Simulation summary

EAM (force field) predicts that Co2NiCu2 (P3m1) (+0.75% uniaxial strain along [0001]) has an energy relative to the unstrained cell of 0.484 meV/atom and a uniaxial stress, positive in tension of 1.804 GPa.

vdW-DF-cx predicts that fluorite magnesium fluoride (-1% uniaxial strain along [110]) has an energy relative to the unstrained cell of 0.161 meV/atom and a uniaxial stress, positive in tension of -0.572 GPa.

r²SCAN predicts that ZrTa2Si6 (C222) (-2.4% biaxial strain in the (010) plane, other dimensions held) (remark: doubtful) has an energy relative to the unstrained cell of 27.76 meV/atom.

GFN1-xTB (tight binding) predicts that In3PAs2 (P3m1) (+2% uniaxial strain along [0001]) has an energy relative to the unstrained cell of 2.223 meV/atom and a uniaxial stress, positive in tension of 1.330 GPa.

SevenNet-l3i5 (machine-learned potential) gives InGa3N4 (P-4m2) (+2.4% biaxial strain in the (001) plane, other dimensions held) an energy relative to the unstrained cell of 15.35 meV/atom and a mean in-plane stress, positive in tension of 7.657 GPa.

r²SCAN gives novgorodovaite (CaCH2O3Cl) (+2% biaxial strain in the (001) plane, other dimensions held) an energy relative to the unstrained cell of 3.669 meV/atom and a mean in-plane stress, positive in tension of 2.913 GPa.

PET-OMat-S (machine-learned potential) gives Li2AgBi (F-43m) (+1.5% uniaxial strain along [001]) an energy relative to the unstrained cell of 0.031 meV/atom and a uniaxial stress, positive in tension of 0.022 GPa.

PET-OMat-S (machine-learned potential) gives Co3Ni2Si10 (Immm) (+1.2% uniaxial strain along [100]) an energy relative to the unstrained cell of 0.901 meV/atom and a uniaxial stress, positive in tension of 1.877 GPa.

PBEsol predicts that SiGe (Imm2) (-0.5% biaxial strain in the (001) plane) has an energy relative to the unstrained cell of 0.531 meV/atom and a mean in-plane stress, positive in tension of -0.750 GPa.

PBE predicts that willemite-II silicon nitride (I-43d) (+3.38% shear strain between [001] and [110]) has an energy relative to the unstrained cell of 7.304 meV/atom and a shear stress of 7.090 GPa.

rigid-ion Morse (force field) gives SnGeO4 (P2_1/c) (+2% biaxial strain in the (001) plane) an energy relative to the unstrained cell of 11.58 meV/atom and a mean in-plane stress, positive in tension of 8.404 GPa.

GFN1-xTB (tight binding) predicts that Ga3P2As (Cc) (-2% biaxial strain in the (001) plane) has an energy relative to the unstrained cell of 8.316 meV/atom and a mean in-plane stress, positive in tension of -3.008 GPa.

PBE predicts that AlBN2 (P3m1) (-4.5% biaxial strain in the (0001) plane) has an energy relative to the unstrained cell of 67.67 meV/atom and a mean in-plane stress, positive in tension of -31.33 GPa.

rVV10 predicts that MgCdPb2O4 (I4mm) (+1.6% biaxial strain in the (001) plane) has an energy relative to the unstrained cell of 4.017 meV/atom and a mean in-plane stress, positive in tension of 2.169 GPa.

PBEsol gives YSc2InN4 (I-4m2) (-1% uniaxial strain along [110]) an energy relative to the unstrained cell of 1.291 meV/atom and a uniaxial stress, positive in tension of -3.197 GPa.

Stillinger-Weber (force field) gives a 2D sheet of W2MoS3Se3 (+1.2% uniaxial strain in its plane, at right angles to a shortest lattice vector) an energy relative to the unstrained cell of 1.575 meV/atom and a uniaxial stress, positive in tension of 1.370 N/m.

PBEsol gives PdRuSi (P-62m) (+2% biaxial strain in the (0001) plane, other dimensions held) (remark: doubtful) an energy relative to the unstrained cell of 16.11 meV/atom.

PET-OMat-S (machine-learned potential) gives Pb4SnS2Te3 (C2/m) (-1% biaxial strain in the (001) plane) an energy relative to the unstrained cell of 1.652 meV/atom and a mean in-plane stress, positive in tension of -0.836 GPa.

optB86b-vdW gives a 2D sheet of GeSe (germanium selenide) (+4.8% uniaxial strain along a shortest lattice vector) an energy relative to the unstrained cell of 10.38 meV/atom and a uniaxial stress, positive in tension of 1.703 N/m.

LDA gives AgCu (P4/mmm) (+1.5% uniaxial strain along [001]) (remark: doubtful: the k-mesh, or the interpolation on it, may be too coarse) an energy relative to the unstrained cell of 0.825 meV/atom and a uniaxial stress, positive in tension of 1.200 GPa.

PBEsol predicts that RuIn3 (P4_2/mnm) (+3% uniaxial strain along [001], other dimensions held) has an energy relative to the unstrained cell of 7.203 meV/atom and a uniaxial stress, positive in tension of 3.475 GPa.

r2SCAN+rVV10 predicts that TiS2 (titanium disulfide) (P-3m1) (+1.2% biaxial strain in the (0001) plane) has an energy relative to the unstrained cell of 2.709 meV/atom and a mean in-plane stress, positive in tension of 2.116 GPa.

Vashishta (force field) predicts that wurtzite indium phosphide (P6_3mc) (+1.6% uniaxial strain along [1-100]) has an energy relative to the unstrained cell of 1.643 meV/atom and a uniaxial stress, positive in tension of 1.259 GPa.

PBE predicts that W2N (ditungsten nitride) (P-31m) (-2% biaxial strain in the (0001) plane) (remark: doubtful) has an energy relative to the unstrained cell of 8.902 meV/atom.

PBEsol gives Na4SeSO8 (F222) (-3.6% uniaxial strain along [100]) an energy relative to the unstrained cell of 3.516 meV/atom and a uniaxial stress, positive in tension of -2.377 GPa.

PBE predicts that RuPdGe2 (P2_1) (+2.4% biaxial strain in the (001) plane, other dimensions held) has an energy relative to the unstrained cell of 12.67 meV/atom and a mean in-plane stress, positive in tension of 5.010 GPa.

MACE-MPA-0 (machine-learned potential) predicts that LiAgF2 (R-3m) (-2% uniaxial strain along [1-100]) has an energy relative to the unstrained cell of 1.281 meV/atom and a uniaxial stress, positive in tension of -1.646 GPa.

PBE+D3(BJ) predicts that TaMoAs2I2 (Cm) (-1% uniaxial strain along [010]) has an energy relative to the unstrained cell of 1.042 meV/atom and a uniaxial stress, positive in tension of -1.414 GPa.

rigid-ion Morse (force field) predicts that BaSrTi2O6 (BST50) (Fm-3m) (-2% uniaxial strain along [001]) has an energy relative to the unstrained cell of 2.490 meV/atom and a uniaxial stress, positive in tension of -3.263 GPa.

PET-MAD-S 1.6 (machine-learned potential) predicts that Nb8AsP7 (C2) (-0.75% biaxial strain in the (001) plane) has an energy relative to the unstrained cell of 2.259 meV/atom and a mean in-plane stress, positive in tension of -2.967 GPa.

PET-OMat-S (machine-learned potential) predicts that Cs2CoSe2 (Ibam) (+1.6% biaxial strain in the (100) plane, other dimensions held) (remark: not the ground state) has an energy relative to the unstrained cell of 2.368 meV/atom and a mean in-plane stress, positive in tension of 0.627 GPa.

PBE predicts that CaGa4O7 (C2/c) (-3% uniaxial strain along [001]) has an energy relative to the unstrained cell of 5.791 meV/atom and a uniaxial stress, positive in tension of -4.158 GPa.